{"compound": "CoCuAl2 (110)", "space_group": "#123", "system": "6.0 Å thin film", "method": "DFT (PBEsol)", "density of states within about 0.2 eV of the Fermi level [states/eV per atom]": 0.570, "spin polarisation near the Fermi level [%]": -7.08, "largest spin moment on one atom [μB]": 0.193}
{"compound": "Cu3Si", "space_group": "I4/mmm", "method": "revPBE", "density of states within about 0.2 eV of the Fermi level [states/eV per atom]": 0.238, "mean Fermi velocity [10⁵ m/s]": 8.945}
{"compound": "RhCo4", "space_group": "I4/m", "system": "(110) surface, 7.9 Å film", "method": "DFT (PBEsol)", "density of states within about 0.2 eV of the Fermi level [states/eV per atom]": 1.288, "spin polarisation near the Fermi level [%]": -54.94, "largest spin moment on one atom [μB]": 1.960}
{"compound": "Mn", "space_group": "#225", "method": "DFT (PBEsol)", "density of states within about 0.2 eV of the Fermi level [states/eV per atom]": 1.433, "mean Fermi velocity [10⁵ m/s]": 4.138}
{"compound": "TiVCN", "space_group": "P4/mmm", "method": "DFT (PBEsol)", "density of states within about 0.2 eV of the Fermi level [states/eV per atom]": 0.504, "mean Fermi velocity [10⁵ m/s]": 4.930}
{"compound": "CaPd2Si2 (100)", "space_group": "#139", "system": "8.3 Å thin film", "method": "DFT (PBEsol)", "remark": "doubtful", "density of states within about 0.2 eV of the Fermi level [states/eV per atom]": 0.599}
{"compound": "MgAl2 (0001)", "space_group": "#164", "system": "7.2 Å thin film", "method": "DFT-LDA", "density of states within about 0.2 eV of the Fermi level [states/eV per atom]": 0.605}
{"compound": "Nb2WMo2 (0001)", "space_group": "#166", "system": "9.2 Å thin film", "method": "r2SCAN meta-GGA", "density of states within about 0.2 eV of the Fermi level [states/eV per atom]": 0.857}
{"compound": "MnFeCo (100)", "space_group": "#107", "system": "5.6 Å thin film", "method": "DFT (PBEsol)", "remark": "doubtful", "density of states within about 0.2 eV of the Fermi level [states/eV per atom]": 1.210, "largest spin moment on one atom [μB]": 3.679}
{"compound": "ordered PtGe0.5Si0.5", "space_group": "#31", "method": "DFT (PBEsol)", "density of states within about 0.2 eV of the Fermi level [states/eV per atom]": 0.249}
{"compound": "HfSi", "space_group": "P63/mmc", "system": "(10-10) surface, 6.4 Å film", "method": "DFT (PBEsol)", "remark": "doubtful", "density of states within about 0.2 eV of the Fermi level [states/eV per atom]": 0.314}
{"compound": "ordered Hf0.5Ti0.5Si2 (010)", "space_group": "#38", "system": "7.2 Å thin film", "method": "DFT (PBE)", "density of states within about 0.2 eV of the Fermi level [states/eV per atom]": 0.705}
{"compound": "NbPSe (001)", "space_group": "#71", "system": "12.4 Å thin film", "method": "r2SCAN meta-GGA", "density of states within about 0.2 eV of the Fermi level [states/eV per atom]": 0.316}
{"compound": "TiNbO4", "space_group": "I-4m2", "system": "(100) surface, 5.9 Å film", "method": "DFT (PBEsol)", "density of states within about 0.2 eV of the Fermi level [states/eV per atom]": 0.378, "spin polarisation near the Fermi level [%]": 7.55, "largest spin moment on one atom [μB]": 0.059}
{"compound": "LiNiOS", "space_group": "#156", "method": "r²SCAN+rVV10", "density of states within about 0.2 eV of the Fermi level [states/eV per atom]": 0.536, "mean Fermi velocity [10⁵ m/s]": 3.013}
{"compound": "SrAg2Sn2 (100)", "space_group": "#139", "system": "4.6 Å thin film", "method": "DFT (PBE)", "remark": "doubtful", "density of states within about 0.2 eV of the Fermi level [states/eV per atom]": 0.771}
{"compound": "ZrVWC2", "space_group": "R3m", "method": "r2SCAN meta-GGA", "density of states within about 0.2 eV of the Fermi level [states/eV per atom]": 0.295}
{"compound": "CrB-type YGe (010)", "system": "21.5 Å thin film", "method": "SCAN", "density of states within about 0.2 eV of the Fermi level [states/eV per atom]": 0.506}
{"compound": "NiO", "system": "thin film exposing the (001) face, ca. 10 Å thick, outermost nickel exchanged for copper", "method": "DFT-LDA", "density of states within about 0.2 eV of the Fermi level [states/eV per atom]": 0.736, "spin polarisation near the Fermi level [%]": -4.27, "largest spin moment on one atom [μB]": 0.344}
{"compound": "1T-TiSe2", "system": "two-dimensional crystal, 4 ML", "method": "DFT-LDA", "density of states within about 0.2 eV of the Fermi level [states/eV per atom]": 0.319}
{"compound": "TiTaSi4", "space_group": "F222", "system": "(110) surface, 4.1 Å film", "method": "DFT-LDA", "remark": "doubtful", "density of states within about 0.2 eV of the Fermi level [states/eV per atom]": 0.705}
{"compound": "TiSi", "space_group": "#65", "method": "DFT (PBEsol)", "density of states within about 0.2 eV of the Fermi level [states/eV per atom]": 0.565, "mean Fermi velocity [10⁵ m/s]": 4.448}
{"compound": "HfWO4", "space_group": "Pmmm", "system": "(010) surface, 3.4 Å film", "method": "r2SCAN meta-GGA", "density of states within about 0.2 eV of the Fermi level [states/eV per atom]": 0.438}
{"compound": "Ni (111)", "system": "16.2 Å thin film", "method": "DFT (PBEsol)", "density of states within about 0.2 eV of the Fermi level [states/eV per atom]": 1.793, "spin polarisation near the Fermi level [%]": -80.27, "largest spin moment on one atom [μB]": 0.709}
{"compound": "HfVSi", "space_group": "P4/nmm", "system": "(100) surface, 9.1 Å film", "method": "r²SCAN+rVV10", "density of states within about 0.2 eV of the Fermi level [states/eV per atom]": 0.789}
{"compound": "TiIrSi2", "space_group": "P21/m", "system": "(010) surface, 4.0 Å film", "method": "DFT (PBEsol)", "density of states within about 0.2 eV of the Fermi level [states/eV per atom]": 0.562}
{"compound": "TiGeSi", "space_group": "Fdd2", "method": "DFT-LDA", "density of states within about 0.2 eV of the Fermi level [states/eV per atom]": 0.366}
{"compound": "C54 TiSi2 (001)", "space_group": "#70", "system": "4.3 Å thin film", "method": "r2SCAN meta-GGA", "density of states within about 0.2 eV of the Fermi level [states/eV per atom]": 0.714}
{"compound": "LiAlSi (001)", "space_group": "#129", "system": "13.2 Å thin film", "method": "r²SCAN+D3(BJ)", "density of states within about 0.2 eV of the Fermi level [states/eV per atom]": 0.104}
{"compound": "CoPtNi (001)", "space_group": "#10", "system": "12.8 Å thin film", "method": "DFT (PBE)", "density of states within about 0.2 eV of the Fermi level [states/eV per atom]": 1.258, "spin polarisation near the Fermi level [%]": -67.75, "largest spin moment on one atom [μB]": 1.914}
{"compound": "L21 VCo2Al (110)", "system": "8.0 Å thin film", "method": "DFT (PBEsol)", "density of states within about 0.2 eV of the Fermi level [states/eV per atom]": 0.848, "spin polarisation near the Fermi level [%]": 18.84, "largest spin moment on one atom [μB]": 0.372}
{"compound": "alpha-MoSi2 (001)", "system": "15.6 Å thin film", "method": "r2SCAN meta-GGA", "density of states within about 0.2 eV of the Fermi level [states/eV per atom]": 0.188}